Calculated properties

* MgIr4 (I4/m), (110) surface, 4.3 Å film: r2SCAN mean nearest-neighbor separation 2.512 Å, z<sub>max</sub> − z<sub>min</sub> of the slab's atomic positions 2.480 Å, minimum interatomic distance 2.480 Å
* PbO (100) (P2<sub>1</sub>2<sub>1</sub>2<sub>1</sub>), 7.9 Å thick: PBEsol E<sub>vac</sub> − E<sub>CBM</sub> 3.16 eV
* Nb2Mo2O11 (R-3m), sheet, 1 layer: PBEsol valence band maximum below the vacuum level 8.74 eV
* CaPd4In2Sn (R-3m): HSE06 E<sub>f</sub> -0.75 eV atom⁻¹
* Sc<sub>3</sub>RuAl<sub>2</sub> (P4/mmm), Ni<sub>Ru</sub> center, site fraction 1/4: optB86b-vdW density of states N(E) averaged over approximately E<sub>F</sub> ± 0.4 eV 0.472 states/eV per atom
* Zr<sub>2</sub>TaGe<sub>2</sub> (P4/mbm): r2SCAN bulk elastic modulus 156 GPa
* Cd<sub>2</sub>SnS<sub>2</sub>Se (P3m1), V<sub>Sn</sub><sup>0</sup> center, periodic cell with 24 atoms: HSE06 calculated gap between the highest occupied and lowest unoccupied levels 0.000 eV
* ordered PbSe<sub>0.75</sub>Te<sub>0.25</sub> (Cmmm), Se<sub>Pb</sub><sup>0</sup> center (next to 4 Se and 2 Te), pure-element reservoirs, 32-atom supercell: PET-MAD-S 1.6 (machine-learned potential) formation energy 2.12 eV
* AlB2-type MnB<sub>2</sub> (P6/mmm), Al<sub>Mn</sub> center, site fraction 1/8: r2SCAN (remark: not the ground state; doubtful) atomic volume change ΔΩ/Ω<sub>0</sub> 1.499 %
* MoRh<sub>3</sub>Al<sub>2</sub> (P4/mmm): HSE12s density of states N(E) averaged over approximately E<sub>F</sub> ± 0.4 eV 0.256 states/eV per atom
* Li<sub>10</sub>CuAgO<sub>8</sub> (C2/m): PBEsol (remark: doubtful: two programs disagree under PBEsol) hole eff. mass (directional harmonic avg.) 3.937 m_0
* Th<sub>4</sub>CuAg<sub>3</sub>As<sub>4</sub>O<sub>4</sub> (I-42m): HSE06 calculated electronic band gap 0.31 eV
* Hf<sub>3</sub>Ge<sub>2</sub> (P4/mbm): BLYP density of states N(E) averaged over approximately E<sub>F</sub> ± 0.4 eV 0.683 states/eV per atom
* IrPd5 (P-6m2): PET-MAD-S 1.6 (machine-learned potential) (remark: without LO-TO splitting) ω<sub>max</sub>(Γ) 217 cm⁻¹
* Sc<sub>4</sub>PdZnAl<sub>2</sub> (R-3m): r2SCAN-L density of states N(E) averaged over approximately E<sub>F</sub> ± 0.4 eV 0.658 states/eV per atom
* CsGdS2 (R-3m): SCAN+rVV10 largest single-site spin moment (m<sub>max</sub>) 6.852 Bohr magnetons